Calculated properties

Al interstitial migrating along the Σ3 (111)[1-10] symmetric tilt boundary of a bicrystal of CsCl-type RhAl / r2SCAN (remark: not checked against measurements) / segregation energy referenced to the identical defect in bulk RhAl (negative values favor segregation): -6.82 eV